formula	system	method	length of the newly formed Ir–H bond in the first product [Å]	MBO(Ir–H) for the new bond in the first product	Hirshfeld atomic charge of iridium in product 1 [e]	r_Al–O (new bond in product 2) [Å]	Mayer bond order of the new Al-O bond in the second product	Hirshfeld charge of the aluminum atom in the second product [e]
the gas-phase ligand exchange Ir(acac)3 + AlH3 → IrH(acac)2 + AlH2(acac)	acac: acetylacetonate	ωB97X-D3(BJ)	1.53	1.00	0.27	1.84	1.38	0.41